| formula | system | theory | remark | result |
|---|---|---|---|---|
| a-InGaZnO (In:Ga:Zn = 1:3:6) | O atom (bonded to 1 In, 1 Ga and 1 Zn; 3.83 Å from the defect) at an O vacancy holding one H (charge -1; as H on metal; the missing O was bonded to 3 In and 1 Zn; nearest metals In at 2.1 Å, Zn at 2.3 Å, In at 2.4 Å, In at 2.4 Å and In at 3.1 Å) | r²SCAN | such values missed their lab check; a learned potential made the glass; it may ionize in a larger cell; metals trap two of the electrons, and in HSE06 such forms are almost never as stable as charge +1 | C_Q(¹⁷O) 4.77 MHz; electric-field-gradient (EFG) asymmetry η 0.88 |
| amorphous indium-gallium oxide (1:1 In:Ga) | Ga atom (bonded to 4 O; 3.35 Å from the defect) at interstitial H (charge -1; as H on metal; nearest metals Ga at 1.5 Å, Ga at 1.7 Å, Ga at 2.9 Å, In at 3.0 Å and In at 3.3 Å) | r²SCAN | not checked against measurements; a learned potential made the glass; usually not the lowest form at this charge; without the cell's charged background, about 0.2 eV higher per unit of positive charge; with the core hole its sign may differ | initial-state gallium 1s core-electron binding energy minus its mean value in the film without defects -0.02 eV; initial-state contribution to the Ga 1s binding energy shift, referenced to the same atom with no defect present -0.11 eV |